Ru2ZnB (Cmcm) was studied in r²SCAN, where its Ru 4d electron count per atom (filled states) equals 7.4, its centroid of the occupied Ru 4d PDOS (E_F = 0) equals -2.72 eV, its Zn 3d electron count per atom (filled states) equals 9.9, its centroid of the occupied Zn 3d PDOS (E_F = 0) equals -7.12 eV, its B 2p electron count per atom (filled states) equals 2.4 and its centroid of the occupied B 2p PDOS (E_F = 0) equals -4.13 eV.

Within r²SCAN, orthorhombic CeCoAl4 (Pmma) is found to have a Ce 5d electron count per atom (filled states) of 2.5, a centroid of the occupied Ce 5d PDOS (E_F = 0) of -2.69 eV, a Ce 4f electron count per atom (filled states) of 1.1, a centroid of the occupied Ce 4f PDOS (E_F = 0) of -0.48 eV, a Co 3d electron count per atom (filled states) of 8.1 and a centroid of the occupied Co 3d PDOS (E_F = 0) of -2.16 eV.

tetragonal Ni7AsP2 (I4/mmm) was studied in r²SCAN, where its Ni 3d electron count per atom (filled states) equals 8.9, its centroid of the occupied Ni 3d PDOS (E_F = 0) equals -2.35 eV, its As 4s electron count per atom (filled states) equals 1.7, its centroid of the occupied As 4s PDOS (E_F = 0) equals -12.78 eV, its As 4p electron count per atom (filled states) equals 3.8 and its centroid of the occupied As 4p PDOS (E_F = 0) equals -5.63 eV.

SrMg5Ag2 (Immm) was studied in r²SCAN, where its Ag 4d electron count per atom (filled states) equals 9.9 and its centroid of the occupied Ag 4d PDOS (E_F = 0) equals -5.37 eV.

orthorhombic CaFe2(PO4)2(OH) (Pbam) was studied in r2SCAN+U, where its O 2p electron count per atom (filled states) equals 5.1 and its barycentre of the filled part of the O 2p band referenced to the valence band edge E_v equals -4.97 eV.

monoclinic LaPt4P6 (C2/c) was studied in r²SCAN, where its La 5d electron count per atom (filled states) equals 2.0, its centroid of the occupied La 5d PDOS (E_F = 0) equals -4.64 eV, its La 4f electron count per atom (filled states) equals 0.3, its centroid of the occupied La 4f PDOS (E_F = 0) equals -3.89 eV, its Pt 5d electron count per atom (filled states) equals 8.7 and its centroid of the occupied Pt 5d PDOS (E_F = 0) equals -5.04 eV.

Within r2SCAN+rVV10, triclinic C24H28I2N4Pd (P-1) is found to have a C 2p electron count per atom (filled states) of 2.8, a barycentre of the filled part of the C 2p band referenced to the valence band edge E_v of -5.17 eV, an I 5p electron count per atom (filled states) of 5.4 and a barycentre of the filled part of the I 5p band referenced to the valence band edge E_v of -1.11 eV.

hexagonal Zr6VSb2 (P-62m) was studied in r²SCAN, where its Zr 4d electron count per atom (filled states) equals 3.1, its centroid of the occupied Zr 4d PDOS (E_F = 0) equals -1.67 eV, its V 3d electron count per atom (filled states) equals 3.9, its centroid of the occupied V 3d PDOS (E_F = 0) equals -1.50 eV, its Sb 5s electron count per atom (filled states) equals 1.5 and its centroid of the occupied Sb 5s PDOS (E_F = 0) equals -10.26 eV.

Pd3RhTe6 (R3) was studied in r²SCAN, where its Te 5p electron count per atom (filled states) equals 4.1 and its centroid of the occupied Te 5p PDOS (E_F = 0) equals -3.42 eV.

Within r²SCAN, CaMgIn (P63/mmc) is found to have an In 5s electron count per atom (filled states) of 1.6, a centroid of the occupied In 5s PDOS (E_F = 0) of -5.49 eV, an In 5p electron count per atom (filled states) of 3.6 and a centroid of the occupied In 5p PDOS (E_F = 0) of -1.57 eV.

Cu5ZnIn2 (P4/mmm) was studied in r²SCAN, where its Cu 3d electron count per atom (filled states) equals 9.8, its centroid of the occupied Cu 3d PDOS (E_F = 0) equals -3.41 eV, its Zn 3d electron count per atom (filled states) equals 10, its centroid of the occupied Zn 3d PDOS (E_F = 0) equals -7.90 eV, its In 5s electron count per atom (filled states) equals 1.3 and its centroid of the occupied In 5s PDOS (E_F = 0) equals -6.74 eV.

hexagonal Hf4BiSbAs2 (P-6m2) was studied in r²SCAN, where its Sb 5s electron count per atom (filled states) equals 1.5, its centroid of the occupied Sb 5s PDOS (E_F = 0) equals -10.13 eV, its Sb 5p electron count per atom (filled states) equals 3.7, its centroid of the occupied Sb 5p PDOS (E_F = 0) equals -3.31 eV, its As 4s electron count per atom (filled states) equals 1.4 and its centroid of the occupied As 4s PDOS (E_F = 0) equals -12.43 eV.

NaBiCu2F8 (I422) was studied in r2SCAN+U, where its Bi 6s electron count per atom (filled states) equals 1.9, its barycentre of the filled part of the Bi 6s band referenced to the valence band edge E_v equals -6.95 eV, its Bi 6p electron count per atom (filled states) equals 0.9, its barycentre of the filled part of the Bi 6p band referenced to the valence band edge E_v equals -4.07 eV, its Cu 3d electron count per atom (filled states) equals 9.1 and its barycentre of the filled part of the Cu 3d band referenced to the valence band edge E_v equals -2.73 eV.

orthorhombic Pu2O2Cl5 (Cmmm) was studied in r2SCAN+U, where its Pu 6d electron count per atom (filled states) equals 1.5, its centroid of the occupied Pu 6d PDOS (E_F = 0) equals -3.22 eV, its Pu 5f electron count per atom (filled states) equals 4.7, its centroid of the occupied Pu 5f PDOS (E_F = 0) equals -2.16 eV, its O 2p electron count per atom (filled states) equals 4.4 and its centroid of the occupied O 2p PDOS (E_F = 0) equals -3.40 eV.

Within r2SCAN+rVV10, triclinic C8H34Co4N4O18P6 (P-1) is found to have a N 2p electron count per atom (filled states) of 3.1, a barycentre of the filled part of the N 2p band referenced to the valence band edge E_v of -8.09 eV, a H 1s electron count per atom (filled states) of 0.6, a barycentre of the filled part of the H 1s band referenced to the valence band edge E_v of -6.37 eV, a Co 3d electron count per atom (filled states) of 7.2 and a barycentre of the filled part of the Co 3d band referenced to the valence band edge E_v of -1.97 eV.

Within r2SCAN+U, monoclinic Ca3CoMnO6 (C2/c) is found to have a Co 3d electron count per atom (filled states) of 7.2, a barycentre of the filled part of the Co 3d band referenced to the valence band edge E_v of -2.79 eV, a Mn 3d electron count per atom (filled states) of 4.8, a barycentre of the filled part of the Mn 3d band referenced to the valence band edge E_v of -4.09 eV, an O 2p electron count per atom (filled states) of 5.2 and a barycentre of the filled part of the O 2p band referenced to the valence band edge E_v of -2.60 eV.

Within r2SCAN+rVV10, USeI (Pmmn) is found to have a U 6d electron count per atom (filled states) of 1.9, a U 5f electron count per atom (filled states) of 3.2, a barycentre of the filled part of the U 5f band referenced to the valence band edge E_v of -0.29 eV, a Se 4p electron count per atom (filled states) of 4.5, a barycentre of the filled part of the Se 4p band referenced to the valence band edge E_v of -3.51 eV and an I 5p electron count per atom (filled states) of 5.2.

Within r²SCAN, Sc5ZrN4 (C2/m) is found to have a Sc 3d electron count per atom (filled states) of 1.6, a centroid of the occupied Sc 3d PDOS (E_F = 0) of -2.58 eV, a Zr 4d electron count per atom (filled states) of 2.4, a centroid of the occupied Zr 4d PDOS (E_F = 0) of -3.75 eV, a N 2p electron count per atom (filled states) of 4.2 and a centroid of the occupied N 2p PDOS (E_F = 0) of -4.45 eV.

Within r²SCAN, orthorhombic SnSbO4 (Cmmm) is found to have a Sb 5p electron count per atom (filled states) of 1.2, a barycentre of the filled part of the Sb 5p band referenced to the valence band edge E_v of -6.82 eV, an O 2p electron count per atom (filled states) of 5.0 and a barycentre of the filled part of the O 2p band referenced to the valence band edge E_v of -5.11 eV.

Within r²SCAN, orthorhombic MgH2 (Pbca) is found to have a H 1s electron count per atom (filled states) of 1.7 and a barycentre of the filled part of the H 1s band referenced to the valence band edge E_v of -3.15 eV.

Within r²SCAN, monoclinic ZrAs8O18 (C2/c) is found to have a Zr 4d electron count per atom (filled states) of 1.7, a barycentre of the filled part of the Zr 4d band referenced to the valence band edge E_v of -3.99 eV, an As 4s electron count per atom (filled states) of 1.0, a barycentre of the filled part of the As 4s band referenced to the valence band edge E_v of -7.48 eV, an As 4p electron count per atom (filled states) of 1.4 and a barycentre of the filled part of the As 4p band referenced to the valence band edge E_v of -4.54 eV.

orthorhombic AcBiPa2O8 (Pmmm) was studied in r²SCAN, where its O 2p electron count per atom (filled states) equals 4.7 and its barycentre of the filled part of the O 2p band referenced to the valence band edge E_v equals -2.58 eV.

rhombohedral LiPb2GaBr6 (R3) was studied in r2SCAN+rVV10, where its Br 4p electron count per atom (filled states) equals 5.4 and its barycentre of the filled part of the Br 4p band referenced to the valence band edge E_v equals -2.36 eV.

Within r²SCAN, tetragonal La2FeZnC (P4/mmm) is found to have a Zn 3d electron count per atom (filled states) of 9.9, a centroid of the occupied Zn 3d PDOS (E_F = 0) of -7.25 eV, a C 2p electron count per atom (filled states) of 3.4 and a centroid of the occupied C 2p PDOS (E_F = 0) of -2.59 eV.